DFT results

cobalt antimony sulfide (No. 198)
functional: DFT-HSE06
calculated energy band gap: 1.3 eV
measured: CoSbS (phase not stated): band gap = 0.69 eV (from high-temperature resistivity, resistivity Arrhenius fit)